Computed values

* cubic KF(100)/tetragonal Sr₂TiO₄(001) interface: r2SCAN+rVV10 work of separation 1.02 J/m², shortest distance across 2.54 Å, interface dipole -1.04 eV
* cubic SrF₂(111)/tetragonal PtS(101) interface, lattice match 2: r2SCAN+rVV10 work of separation 0.607 J/m², shortest distance across 2.04 Å, interface dipole -0.882 eV